DFT results

pristine (10-10) surface of wurtzite ZnO, ordered monolayer of the phosphonic acid C12H27O3P (R-PO(OH)2 → RPO3H* + H*, R = dodecyl, H* on a surface anion) by optB88-vdW on rev-vdW-DF2 geometries (remark: not checked against measurements; a small difference, which magnifies errors) -> reaction energy per additional molecule as coverage goes from 2.39 to 2.98 nm⁻² (negative if favourable) -4.5 eV
clean TiN(100), ordered monolayer of the thiol C8H18S (R-SH → RS* + ½ H2, R = octyl) by BEEF-vdW on rev-vdW-DF2 geometries (remark: not checked against measurements; a small difference, which magnifies errors) -> reaction energy per additional molecule as coverage goes from 3.20 to 3.74 nm⁻² (negative if favourable) -1.2 eV
bare Ta(110), ordered monolayer of C6H6O (R-OH → RO* + ½ H2, R = phenyl) by rev-vdW-DF2 (remark: not checked against measurements; a small difference, which magnifies errors; at one density or more, a ring has leant over, and binds through its carbons) -> reaction energy per additional molecule as coverage goes from 3.72 to 4.35 nm⁻² (negative if favourable) -1.9 eV, reaction energy per additional molecule as coverage goes from 4.35 to 5.21 nm⁻² (negative if favourable) -0.1 eV
unpassivated (110) face of rutile-structured SnO2, ordered monolayer of the phosphonic acid C4H11O3P (R-PO(OH)2 → RPO3H* + H*, R = butyl, H* on a surface anion) by optB88-vdW on rev-vdW-DF2 geometries (remark: not checked against measurements; sensitive to the slab's thickness; a small difference, which magnifies errors; at one density or more, a proton has passed between the heads, so the equation gives their average form; at one density or more, protons moved, so the layer isn't quite the equation's product) -> reaction energy per additional molecule as coverage goes from 2.33 to 3.11 nm⁻² (negative if favourable) -2.4 eV
adsorbate-free θ-phase TaN(0001) with Ta as the top layer, ordered monolayer of the thiol C10H5F17S (R-SH → RS* + ½ H2, R = 1H,1H,2H,2H-perfluorodecyl) by BEEF-vdW on rev-vdW-DF2 geometries (remark: not checked against measurements; the uncoated surface has a lower, rebuilt form; a small difference, which magnifies errors) -> reaction energy per additional molecule as coverage goes from 2.69 to 3.36 nm⁻² (negative if favourable) -3.6 eV, reaction energy per additional molecule as coverage goes from 3.36 to 3.84 nm⁻² (negative if favourable) -3.4 eV
bare Ir(111) surface, ordered monolayer of the amine C12H27N (R-NH2 → RNH2*, R = dodecyl) by rev-vdW-DF2 (remark: not checked against measurements; a thicker slab probably binds a little more strongly; a small difference, which magnifies errors) -> reaction energy per additional molecule as coverage goes from 3.93 to 4.49 nm⁻² (negative if favourable) -1.0 eV, reaction energy per additional molecule as coverage goes from 4.49 to 5.24 nm⁻² (negative if favourable) -1.2 eV
unpassivated (110) face of rutile-structured GeO2, ordered monolayer of the amine C8H19N (R-NH2 → RNH2*, R = octyl) by r²SCAN+rVV10 on rev-vdW-DF2 geometries (remark: not checked against measurements; sensitive to the slab's thickness; a small difference, which magnifies errors; at one density or more, not every molecule is bonded to the surface) -> reaction energy per additional molecule as coverage goes from 3.74 to 4.20 nm⁻² (negative if favourable) -0.2 eV
bare Co(0001) surface, ordered monolayer of the thiol C11H25NS (R-SH → RS* + ½ H2, R = 11-aminoundecyl) by BEEF-vdW on rev-vdW-DF2 geometries (remark: not checked against measurements; a small difference, which magnifies errors) -> reaction energy per additional molecule as coverage goes from 3.81 to 4.76 nm⁻² (negative if favourable) -1.6 eV, reaction energy per additional molecule as coverage goes from 4.76 to 5.44 nm⁻² (negative if favourable) -2.1 eV
bare Rh(111) surface, ordered monolayer of the amine C18H39N (R-NH2 → RNH2*, R = octadecyl) by rev-vdW-DF2 (remark: not checked against measurements; a small difference, which magnifies errors) -> reaction energy per additional molecule as coverage goes from 4.02 to 4.60 nm⁻² (negative if favourable) -1.6 eV, reaction energy per additional molecule as coverage goes from 4.60 to 5.36 nm⁻² (negative if favourable) -1.5 eV
bare Cu(100) surface, ordered monolayer of the carboxylic acid C7H5F9O2 (R-COOH → RCOO* + ½ H2, R = 1H,1H,2H,2H-perfluorohexyl) by optB88-vdW on rev-vdW-DF2 geometries (remark: not checked against measurements; a small difference, which magnifies errors) -> reaction energy per additional molecule as coverage goes from 2.25 to 2.63 nm⁻² (negative if favourable) -1.5 eV, reaction energy per additional molecule as coverage goes from 2.63 to 3.16 nm⁻² (negative if favourable) -1.7 eV
bare tetragonal SrTiO3(001), SrO-ended, ordered monolayer of the phosphonic acid C8H19O3P (R-PO(OH)2 → RPO3H* + H*, R = octyl, H* on a surface anion) by rev-vdW-DF2 (remark: not checked against measurements; a small difference, which magnifies errors; at one density or more, protons moved, so the layer isn't quite the equation's product; at one density or more, includes a rearrangement of the surface) -> reaction energy per additional molecule as coverage goes from 2.20 to 3.30 nm⁻² (negative if favourable) -2.5 eV
bare Ti(0001) surface, ordered monolayer of the thiol C10H5F17S (R-SH → RS* + ½ H2, R = 1H,1H,2H,2H-perfluorodecyl) by rev-vdW-DF2 (remark: not checked against measurements; r2SCAN+rVV10's magnetism here may be an artefact; a small difference, which magnifies errors; at one density or more, without spin, though the layer may be magnetic) -> reaction energy per additional molecule as coverage goes from 2.25 to 2.69 nm⁻² (negative if favourable) -3.4 eV, reaction energy per additional molecule as coverage goes from 2.69 to 3.37 nm⁻² (negative if favourable) -2.3 eV
bare Pt(111) surface, ordered monolayer of the carboxylic acid C8H8O2 (R-COOH → RCOO* + ½ H2, R = benzyl) by BEEF-vdW on rev-vdW-DF2 geometries (remark: not checked against measurements; a small difference, which magnifies errors) -> reaction energy per additional molecule as coverage goes from 3.75 to 4.28 nm⁻² (negative if favourable) 2.4 eV, reaction energy per additional molecule as coverage goes from 4.28 to 5.00 nm⁻² (negative if favourable) 0.4 eV
bare W(110) surface, ordered monolayer of the carboxylic acid C11H5F17O2 (R-COOH → RCOO* + ½ H2, R = 1H,1H,2H,2H-perfluorodecyl) by optB88-vdW on rev-vdW-DF2 geometries (remark: not checked against measurements; a small difference, which magnifies errors; at one density or more, a carboxylate has bent over, and binds through its carbon too) -> reaction energy per additional molecule as coverage goes from 2.83 to 3.54 nm⁻² (negative if favourable) -3.6 eV
bare Al(111) surface, ordered monolayer of the thiol C6HF5S (R-SH → RS* + ½ H2, R = pentafluorophenyl) by BEEF-vdW on rev-vdW-DF2 geometries (remark: not checked against measurements; a thicker slab binds a little more weakly; a small difference, which magnifies errors) -> reaction energy per additional molecule as coverage goes from 2.90 to 3.63 nm⁻² (negative if favourable) -1.0 eV, reaction energy per additional molecule as coverage goes from 3.63 to 4.15 nm⁻² (negative if favourable) -0.3 eV
unpassivated (110) face of rutile-structured TiO2, ordered monolayer of the carboxylic acid C8H8O2 (R-COOH → RCOO* + H*, R = benzyl, H* on a surface anion) by rev-vdW-DF2 (remark: not checked against measurements; sensitive to the slab's thickness; a small difference, which magnifies errors) -> reaction energy per additional molecule as coverage goes from 2.61 to 3.49 nm⁻² (negative if favourable) -1.5 eV
clean MgO(100), ordered monolayer of the thiol C12H26S (R-SH → RS* + H*, R = dodecyl, H* on a surface anion) by optB88-vdW on rev-vdW-DF2 geometries (remark: not checked against measurements; a small difference, which magnifies errors; at one density or more, protons moved, so the layer isn't quite the equation's product) -> reaction energy per additional molecule as coverage goes from 3.25 to 3.79 nm⁻² (negative if favourable) -1.8 eV, reaction energy per additional molecule as coverage goes from 3.79 to 4.55 nm⁻² (negative if favourable) -2.1 eV
bare Re(0001) surface, ordered monolayer of the phosphonic acid C12H27O3P (R-PO(OH)2 → RPO3H* + ½ H2, R = dodecyl) by BEEF-vdW on rev-vdW-DF2 geometries (remark: not checked against measurements; a small difference, which magnifies errors) -> reaction energy per additional molecule as coverage goes from 3.81 to 4.36 nm⁻² (negative if favourable) -2.6 eV, reaction energy per additional molecule as coverage goes from 4.36 to 5.08 nm⁻² (negative if favourable) -1.0 eV
bare RuAl(110), ordered monolayer of the sulfonic acid C12H26O3S (R-SO3H → RSO3* + ½ H2, R = dodecyl) by r²SCAN+rVV10 on rev-vdW-DF2 geometries (remark: not checked against measurements; r2SCAN+rVV10's magnetism here may be an artefact; a small difference, which magnifies errors) -> reaction energy per additional molecule as coverage goes from 3.19 to 3.99 nm⁻² (negative if favourable) -2.6 eV
bare Ni(111) surface, ordered monolayer of the sulfonic acid C8H18O3S (R-SO3H → RSO3* + ½ H2, R = octyl) by r²SCAN+rVV10 on rev-vdW-DF2 geometries (remark: not checked against measurements; a small difference, which magnifies errors) -> reaction energy per additional molecule as coverage goes from 3.21 to 3.85 nm⁻² (negative if favourable) -2.0 eV, reaction energy per additional molecule as coverage goes from 3.85 to 4.81 nm⁻² (negative if favourable) -2.2 eV
bare GaN(10-10), ordered monolayer of the thiol C7H8S (R-SH → RS* + H*, R = benzyl, H* on a surface anion) by BEEF-vdW on rev-vdW-DF2 geometries (remark: not checked against measurements; a small difference, which magnifies errors) -> reaction energy per additional molecule as coverage goes from 2.43 to 3.04 nm⁻² (negative if favourable) -2.6 eV, reaction energy per additional molecule as coverage goes from 3.04 to 4.06 nm⁻² (negative if favourable) -2.7 eV
clean ZrN(100), ordered monolayer of the amine C18H39N (R-NH2 → RNH2*, R = octadecyl) by r²SCAN+rVV10 on rev-vdW-DF2 geometries (remark: not checked against measurements; a small difference, which magnifies errors) -> reaction energy per additional molecule as coverage goes from 3.18 to 3.82 nm⁻² (negative if favourable) -2.6 eV, reaction energy per additional molecule as coverage goes from 3.82 to 4.77 nm⁻² (negative if favourable) -1.5 eV
bare Au(111) surface, ordered monolayer of the sulfonic acid C12H26O3S (R-SO3H → RSO3* + ½ H2, R = dodecyl) by optB88-vdW on rev-vdW-DF2 geometries (remark: not checked against measurements; without the herringbone reconstruction; a small difference, which magnifies errors) -> reaction energy per additional molecule as coverage goes from 3.43 to 3.92 nm⁻² (negative if favourable) -1.5 eV, reaction energy per additional molecule as coverage goes from 3.92 to 4.58 nm⁻² (negative if favourable) -2.3 eV
β-Si3N4(0001) terminated with 6.0 OH nm⁻² and 6.0 NH nm⁻², ordered monolayer of the silanetriol C6H3F5O3Si (O-H* + R-Si(OH)3 → O-Si(OH)2R* + H2O, R = pentafluorophenyl) by BEEF-vdW on rev-vdW-DF2 geometries (remark: not checked against measurements; the silanes aren't cross-linked; the uncoated surface has a lower, rebuilt form; a small difference, which magnifies errors) -> reaction energy per additional molecule as coverage goes from 2.00 to 4.00 nm⁻² (negative if favourable) 0.3 eV